[rVV10] C6H16O14 [P-1, no. 2]: electron effective mass = 0.67 electron masses